First-principles data

[r²SCAN ΔSCF on r²SCAN+rVV10 geometries] hydroxylated monoclinic HfO2(001) surface (7.6 bridging OH/nm²), surface O atom (bonded to H and Hf, and to Hf of the adsorbate; 0.8 Å above the adsorbate-free surface's top heavy atom) beside the adsorbed product of the step O-H* + (O)2Hf(NEtMe)2* → (O)3Hf(NEtMe)* + HNEtMe (earlier: Hf(NEtMe)4 binds at O-H and loses NEtMe as HNEtMe, then the grafted group loses NEtMe as HNEtMe to another O-H), surface concentration Γ = 0.95 nm⁻² (remark: its lab check passed, but had no case like this; the product may have lower forms): core-level O 1s binding energy (from the vacuum level of the adsorbate-free surface, calibrated to one measured line) = 537.04 eV, core-level O 1s binding-energy shift (relative to the substrate's own line) = 1.74 eV, initial-state part of the O 1s shift (relative to the substrate's own line) = 0.61 eV, final-state (screening) part of the O 1s shift (relative to the substrate's own line) = 1.13 eV
[HSE06 ΔSCF on r²SCAN+rVV10 geometries] α-cristobalite SiO2(101) with 4.9 Si-H groups per nm², O atom (in OH; bonded to H, and to Si of the surface; accepting an H bond from O) of reacted O3 (split into OH (with H from the slab, on Si) and HO2 (with H from the slab, on Si)), surface concentration Γ = 0.61 nm⁻² (remark: its lab check passed, but had no case like this; other products may be lower): core-level O 1s binding energy (from the vacuum level of the adsorbate-free surface, calibrated to one measured line) = 538.67 eV, core-level O 1s binding-energy shift (relative to the substrate's own line) = 1.04 eV
[r²SCAN ΔSCF on r²SCAN+rVV10 geometries] bare (0001) surface of α-Al2O3, surface O atom (bonded to 3 Al, and to Al of the adsorbate; 0.2 Å below the adsorbate-free surface's top heavy atom; one of 3 alike) beside intact adsorbed AlMeCl2, surface concentration Γ = 0.73 nm⁻² (remark: its lab check passed, but had no case like this): core-level O 1s binding energy (from the vacuum level of the adsorbate-free surface, calibrated to one measured line) = 536.47 eV, core-level O 1s binding-energy shift (relative to the substrate's own line) = 1.13 eV, initial-state part of the O 1s shift (relative to the substrate's own line) = 0.83 eV, final-state (screening) part of the O 1s shift (relative to the substrate's own line) = 0.30 eV
[PBEsol ΔSCF on r²SCAN+rVV10 geometries] hydroxylated monoclinic ZrO2(001) surface (7.5 bridging OH/nm²), surface O atom (bonded to 2 Zr, and to Hf of the adsorbate; 0.1 Å below the adsorbate-free surface's top heavy atom; one of 2 alike) beside the adsorbed product of the step O-H* + O-Hf(NEtMe)3* → (O)2Hf(NEtMe)2* + HNEtMe (earlier: Hf(NEtMe)4 binds at O-H and loses NEtMe as HNEtMe), surface concentration Γ = 0.93 nm⁻² (remark: its lab check passed, but had no case like this; the product may have lower forms): core-level O 1s binding energy (from the vacuum level of the adsorbate-free surface, calibrated to one measured line) = 534.96 eV, core-level O 1s binding-energy shift (relative to the substrate's own line) = -0.18 eV
[r²SCAN ΔSCF on r²SCAN+rVV10 geometries] hydroxylated wurtzite ZnO(0001), with 5.6 bridging OH per nm², O atom (in C5H14NOSn; bonded to H and Sn, and to Zn of the surface; donating an H bond to O) of the adsorbed product of the step O-Sn(iPr)(NMe2)2* + H2O → O-Sn(iPr)(NMe2)(OH)* + HNMe2 (earlier: Sn(iPr)(NMe2)3 binds at O-H and loses NMe2 as HNMe2), coverage 0.92 per nm² (remark: its lab check passed, but had no case like this; the slab has an unscreened polarization field; the slab's own field lowers the top's lines by roughly 0.2 eV against the substrate's; the product may have lower forms): core-level O 1s binding energy (from the vacuum level of the adsorbate-free surface, calibrated to one measured line) = 534.49 eV, core-level O 1s binding-energy shift (relative to the substrate's own line) = 1.21 eV, initial-state part of the O 1s shift (relative to the substrate's own line) = 0.35 eV